DFT results

Task: estimate the SOGGA result for InGaSb2 in C222.
Answer: density of states within about 0.4 eV of the Fermi level 0.437 states/eV per atom

Task: estimate the vdW-DF2 result for a neutral O interstitial in LaCoGeN in P4/nmm (32-atom cell).
Answer: density of states within about 0.4 eV of the Fermi level 0.403 states/eV per atom

Task: estimate the HSEsol result for a substitutional Te impurity at the Cu site in copper monoxide in P4_2/mmc, #131 (1 in every 16 substituted).
Answer: density of states within about 0.4 eV of the Fermi level 0.374 states/eV per atom

Q: What does optB88-vdW give for a substitutional Ti impurity at the W site (site 3 of 5) in W5GeSi9 in I4mm, #107 (20% Ti doping)?
A: The density of states within about 0.4 eV of the Fermi level is 0.220 states/eV per atom.

Task: estimate the HSEsol result for ScRh3Si7 in R-3c.
Answer: density of states within about 0.4 eV of the Fermi level 0.135 states/eV per atom

Task: estimate the LDA result for NbFe2Te3 in P2_1/m, #11.
Answer: density of states within about 0.4 eV of the Fermi level 0.671 states/eV per atom, spin polarisation near the Fermi level -28.15 % and largest spin moment on one atom 2.291 μB

Q: What does HSE06 give for a neutral interstitial He atom in Cu6InO8Cl in Fm-3m, #225 (simulation box of 32 atoms)?
A: The density of states within about 0.4 eV of the Fermi level is 0.358 states/eV per atom.

Task: estimate the HSE12 result for Pb substituting for Mg (site 2 of 3) in CaMg5Pt6 in Cmmm (1 in 15).
Answer: density of states within about 0.4 eV of the Fermi level 0.185 states/eV per atom